First-principles data

Formula & System & Method & Remark & q(E$_{F}$ = E$_{VBM}$), GaAs [e] & q (E$_{F}$ at GaAs CBM) [e] \\
\hline
Ga dangling bond (backed by two As and one O) with Si in place of the Ga near the interface of Al2O3 on Ga-terminated GaAs(001) & 0.7 Å into the GaAs from interface 1, its upper cation-terminated (001) face against Al$_{2}$O$_{3}$ & r2SCAN & one site in one model; shallow levels aren't counted & 1 & 0.00 \\
an As vacancy near the interface of pseudomorphic Al0.25Ga0.75As on GaAs(001) & 5.0 Å into the Al0.25Ga0.75As from interface 1, at a site bonded to 1 Al + 3 Ga & HSE06 & one site in one model; shallow levels aren't counted; the defect moves or rebonds away from this site; includes a wider rearrangement of the stack & 1 & -3 \\